| compound | space group | case | functional | remark | spin density integrated over the atom's Voronoi cell [electrons] |
|---|---|---|---|---|---|
| diamond cubic Si | Fd-3m | Sn on Si's site next to interstitial Si, charge +1, spin 1/2, about Cs symmetry, nucleus: Si with 3 Si at 2.33 to 2.34 Å and 1 Sn at 2.53 Å, 4.7 Å from the atom with the most spin | PBEsol on HSE06 geometries | this charge is never the stable one | 0.016 |